BaSrCa2Ni [P4/mmm]; r²SCAN; imaginary part of the interband dielectric function at 0.5 eV 36; imaginary part of the interband dielectric function at 0.75 eV 37; imaginary part of the interband dielectric function at 1 eV 30; imaginary part of the interband dielectric function at 1.25 eV 19; imaginary part of the interband dielectric function at 1.5 eV 16; imaginary part of the interband dielectric function at 2 eV 10
CeNCl [P4/nmm]; HSE; calculated lowest direct bandgap 2.59 eV; bandgap calculated with spin–orbit coupling (SOC) 2.42 eV; calculated lowest direct bandgap including spin-orbit interaction 2.53 eV
HfTi4Ru5 [P4/mmm]; r²SCAN; D(EF) with spin-orbit interaction 0.22 per eV per atom; spin-orbit-corrected cohesive energy E_coh 6.34 eV/atom
BiCdInS4 [Imma]; r2SCAN+rVV10; electron density-of-states effective mass 0.25 m0; NC (300 K) 3.1e+18 cm⁻³; gap to the next-higher conduction band 0.45 eV; hole effective mass mh* 1.3 m0; hole DOS mass mdh 2.7 m0; valence-band effective DOS at 300 K 1.1e+20 cm⁻³
LaRhGeO [P4/nmm]; r²SCAN; maximum ρλ over the transport axes 122 ×10⁻¹⁶ Ω m²
Y2Pt3Cu [P63/mmc]; r²SCAN; bulk modulus B 156 GPa
Sc2Zn3Ge3 [Pmmm]; r²SCAN; elastic stiffness C11 144 GPa; elastic stiffness C12 66.1 GPa; elastic stiffness C13 59.2 GPa; elastic stiffness C22 120 GPa; elastic stiffness C23 60.0 GPa; elastic stiffness C33 161 GPa
BaSrIn [Pnma]; r²SCAN; Ba–In nearest-neighbor distance 3.52 Å; Sr–In nearest-neighbor distance 3.59 Å
ThSe3 [P21/m]; r2SCAN+rVV10; Pugh's ductility index (B/G) 1.91; longitudinal sound velocity 2.84 km s⁻¹; S-wave velocity VS 1.58 km s⁻¹; mean acoustic wave velocity 1.76 km s⁻¹; θD 170 K; minimum lattice thermal conductivity κ_min 0.35 W/mK
CuVO3 [Cm]; r²SCAN; V–O nearest-neighbor distance 1.64 Å; Cu–O nearest-neighbor distance 1.87 Å
NbHPo2 [R3m]; r2SCAN+rVV10; hull distance 0.0 meV per atom; cohesive energy 3.84 eV/atom; ρ_calc 9.65 g/cm³; formation enthalpy with spin-orbit coupling -0.263 eV/atom
WPd4Pt [P2/m]; r²SCAN; elastic stiffness C44 61.8 GPa; elastic stiffness C55 69.5 GPa; elastic stiffness C66 87.7 GPa; elastic stiffness C15 28.2 GPa; elastic stiffness C25 -26.8 GPa; elastic stiffness C35 -0.1 GPa
cupric fluoborate [C2/m]; r2SCAN+U+rVV10; hull distance 35 meV per atom; ρ_calc 3.19 g/cm³
Mn2Cr(PO4)3 [C2/c]; r2SCAN+U; calculated E_gap 0.96 eV
zinc indium telluride [P-42m]; r2SCAN+rVV10; bulk modulus (K) 34.6 GPa
Co5Ir [Pmmn]; r²SCAN; D(EF) with spin-orbit interaction 0.70 per eV per atom; spin-orbit-corrected cohesive energy E_coh 4.91 eV/atom